DFT results

Within PBEsol, Ag3CuAl2 [P3m1] is found to have a density of states within about 0.2 eV of the Fermi level of 0.270 states/eV per atom.